amorphous In-Ga-Zn oxide (In:Ga:Zn = 2:2:1), O atom (bonded to 1 In, 1 Ga and 1 Zn; to 2 In, 1 Ga and 1 Zn without the defect; 1.54 Å from the defect) at interstitial H (charge +1; as a hydroxyl; nearest metals In at 2.3 Å, In at 2.6 Å, In at 2.7 Å, In at 2.7 Å and Ga at 3.0 Å) by r2SCAN meta-GGA (remark: such values missed their lab check; a learned potential made the glass; includes a lasting rearrangement of the glass) -> NQCC C_Q for ¹⁷O -3.52 MHz, electric-field-gradient (EFG) asymmetry η 0.80